Simulation summary

LDA (VWN) run on Cr7V (Pm-3) (remark: doubtful: it includes the strain energy of another functional's geometry) finished: ΔE_mix vs. Pm-3n Cr and Pm-3n V = 10.06 meV per atom